DFT-PBEsol predicts that the band of the rock of CH3 bonded to N (mixed with the antisymmetric N-C stretch of CH3 bonded to N; the 3rd highest in wavenumber of 3 such; one mode per cell) at the reacting site after the step O-SiMe3* + Sn(NMe2)4 → O-Sn(NMe2)3* + SiMe3(NMe2) (earlier: SiMe3(NMe2) binds at O-H and loses NMe2 as HNMe2) on OH-terminated α-cristobalite SiO₂(101) with 4.9 single Si-OH groups per nm² (cell area 1.6 nm²) (remark: not checked against measurements; the product may have lower forms) has an IR intensity per cell with the field normal to the surface of 1.8 km/mol.
r2SCAN+rVV10 predicts that the reaction InMe2* → InMe* + Me* (further dissociation; following InMe3 → InMe2* + Me*; the grafted In is bonded to two O of the surface) on bare monoclinic HfO2(-111) (1.31 nm² cell) (remark: so low a frequency is only rough) has a lower bound on the magnitude of the TS imaginary frequency of 114 cm⁻¹.
r2SCAN+rVV10//rev-vdW-DF2 predicts that the reaction SiBrI3* → SiBrI2* + I* on Si-terminated ZrSi2(021) (axes c < a < b) (remark: not checked against measurements; an adsorbed state has a lower form, perhaps behind a barrier) has a reaction energy at infinite separation of the adsorbed species of -2.12 eV.
DFT-PBEsol predicts that the band of the antisymmetric C-H stretch of CH3 bonded to Ga (2 modes per cell) at the reacting site after the step AlMe2* → AlMe* + Me* (earlier: AlMe3 monomer dissociates at its bond to Me) on adsorbate-free amorphous InGaZnO₄ (cell area 1.2 nm²) (remark: not checked against measurements; one small patch, and a learned potential made the glass; the product may have lower forms) has an IR intensity per cell with the field normal to the surface of 0.3 km/mol.
ωB97M-V/SMD//B3LYP-D4 gives the fourth transition state in the aqueous cleavage of the Si-N bond of Si(NH2)(OH)2-NH2 (a cluster model of silicon nitride) by OH⁻ (3 further explicit waters, etchant at 1 mol/L, associative path; at this point: Si-N breaks) a Si-N Wiberg bond order (bond to the leaving group) of 0.22, an intrinsic atomic orbital partial charge on the central silicon atom of 1.80 e and an IAO-derived partial atomic charge on the N being displaced of -0.79 e.
r2SCAN on HSE06 geometries predicts that the Hᵢ–As_Ga center in GaAs (charge 0, spin 1/2, about C3v symmetry, nucleus: As with 3 Ga at 2.45 to 2.46 Å and 1 As at 2.52 Å, with the most spin, mean of 3 alike) (remark: this charge is never the stable one; the isotropic part lacks core polarization; in a test radical the isotropic part was over 25% off the all-electron value) has a ⁷⁵As isotropic hyperfine coupling constant a_iso of 127 MHz and a ⁷⁵As anisotropic hyperfine constant b (A∥ = a + 2b) of 62.6 MHz.
HSE06-D3(BJ)//r2SCAN+rVV10 gives the etch step *Ga + *AsH2 + HBr(g) → *Ga-Br + AsH3(g) (HBr turning AsH2 into AsH3, with its Br going to Ga; once the site has reacted with 2 HBr) on clean In₀.₅Ga₀.₅As(110) surface (1.46 nm² surface cell) (remark: its k-points omit Γ, so the gap may be too wide; the alloy is an ordered stand-in) a bottom of the slab's unoccupied states relative to vacuum at the end of the step, with any evolved gas removed of -4.32 eV.
rev-vdW-DF2 predicts that F diffusion toward the bulk at the Mo(111) surface (1.9 F/nm², most stable surface site → most stable subsurface site within the top 2.15 Å) (remark: not checked against measurements) has an overall barrier height excluding zero-point energy of 5.75 eV, a zero-point energy (ZPE) contribution to the activation barrier of -0.01 eV and a frequency prefactor evaluated at 300 °C of 2.7e+12 s⁻¹.